K2Li4AsSb [Pmm2] by DFT-PBEsol (remark: doubtful) -> average ε<sub>∞</sub> 6.638, mean phonon thermal conductivity κ<sub>ph</sub> at a temperature of 300 K 1.593 W/(m K), lattice thermal conductivity (κ<sub>xx</sub> + κ<sub>yy</sub> + κ<sub>zz</sub>)/3 at 300 K with one isotope per element 1.608 W/(m K), direction-averaged n(0) 2.576